First-principles data

At the DFT-PBEsol level, PdPt₃ (space group No. 65) shows a volume of 14.9 Å³ per atom.
According to DFT-PBEsol, Zn2Si2PSb3 (space group C2) (remark: doubtful) has a static dielectric constant of 17.1.
At the DFT-r2SCAN level, Mg₃S₂Se₂Zn (space group No. 5) shows a density of 3.174 g/cm³, a mean distance to the nearest neighbour of 2.422 Å, a lattice constant a of 12.77 Å, a lattice constant b of 5.744 Å, a lattice constant c of 5.738 Å and a β of the conventional cell of 116.4 °.
At the DFT-PBEsol level, Ba2PtCu (space group R3m) shows a lowest optical phonon at the zone centre (negative if imaginary) of 54.28 cm⁻¹, a resistivity from phonons at 300 K (in the basal plane) of 41.84 μΩ cm, a resistivity from phonons at 300 K (along c) of 41.35 μΩ cm, an electron-phonon coupling constant λ of 0.365 and an electrons' mean free path at 300 K of 5.056 nm.
At the DFT-PBEsol level, AsHSrZn (space group No. 156) shows a volume of 17.9 Å³ per atom.
At the DFT-PBEsol level, Hf₂Nb₂Zn (space group No. 139) shows a formation energy of -0.11 eV per atom.
At the DFT-PBEsol level, YW5 (space group P2/m) shows a volume of 16.9 Å³ per atom.
According to DFT-HSE06, CuIrMg₄ (space group No. 123) has a density of states within about 0.2 eV of the Fermi level of 0.287 states/eV per atom, a shear modulus (Hill average) of 19.81 GPa, a Young's modulus (Hill average) of 52.71 GPa, an elastic constant C11 of 87.34 GPa, an elastic constant C12 of 51.73 GPa and an elastic constant C13 of 29.79 GPa.
According to DFT-r2SCAN, CdHgS₄Zn₂ (space group No. 160) (-4.5% uniaxial strain parallel to [112̄0]) (remark: without LO-TO splitting) has a highest zone-center phonon of 339 cm⁻¹.
According to r2SCAN+D3(BJ), ZrTi3N2 (space group Imma) (at 4 GPa) has a volume of 12.8 Å³ per atom.
According to PBEsol+D3, AlBiF₆ (space group No. 148) (pressure: 8 GPa) (remark: without LO-TO splitting) has a highest zone-center phonon of 620 cm⁻¹.
At the DFT-r2SCAN level, Hf₂N₃Ta (space group No. 71) (remark: without LO-TO splitting) shows a highest zone-center phonon of 559 cm⁻¹.
At the DFT-HSE06 level, AsPtSr (space group No. 187) (remark: doubtful: it includes the strain energy of another functional's geometry) shows a formation energy of -1.15 eV per atom.
According to BEEF-vdW, Cd₂Hg₂SeTe₃ (space group No. 156) has a volume of 36.3 Å³ per atom.
At the DFT-HSE06 level, Mg2PN3 (space group Cmc21) (-1% uniaxial strain along [001]) shows a calculated smallest direct gap of 5.821 eV.
According to PBEsol+D3, K2Te (space group P4/nmm) has a formation energy of -1.06 eV per atom.
According to rVV10, CdCl₂FTl (space group No. 11) (remark: doubtful) has a hole mass (harmonic mean over directions) of 1.879 m_e.
According to DFT-HSE06, Cu₂GeHgSSeTe₂ (space group No. 8) (remark: doubtful) has a calculated band gap of 0.39 eV.
At the SG4 level, KNa₂PS₄ (space group No. 121) shows a calculated smallest direct gap of 2.586 eV.
At the optB86b-vdW level, BePb₄SSe₄ (space group No. 160) (remark: doubtful: it includes the strain energy of another functional's geometry) shows a formation energy of -0.38 eV per atom.
At the DFT-r2SCAN level, V2MoO8 (space group Cmm2) (-1% uniaxial strain along [001]) shows a calculated band gap of 1.22 eV.
According to r2SCANh, KLaSSe (space group No. 160) has a volume of 30.7 Å³ per atom.
According to rVV10, TeBr3 (space group Cm) (at 1 GPa) has a lowest optical phonon at the zone centre (negative if imaginary) of 36.45 cm⁻¹.
At the DFT-PBEsol level, BrCl₂Rb (space group No. 166) shows a static dielectric constant of 9.8.